Calculated properties

r2SCAN+rVV10 run on (210) face of the Pbca phase of HfO2, a the long axis, H2O chemical potential -1.5 eV versus a free molecule at 0 K, lowest-energy termination among those found (remark: this method missed its lab check) finished: surface formation energy = 1.68 J m-2